Calculated properties

## CaSn(PO4)2 (C2/c)
r2SCAN meta-GGA results
shear modulus G: 48.6 GPa
E-modulus: 120 GPa
Poisson's ratio: 0.24
ρ: 3.85 g cm⁻³
modulus of hydrostatic compression: 70.1 GPa
AU: 0.76

## NiRhBi2 (P-3m1)
r2SCAN meta-GGA results
perceptual lightness L*: 77
colour parameter a*: 7
CIELAB yellow-blue coordinate b*: 0.00
CIELAB chroma C*: 7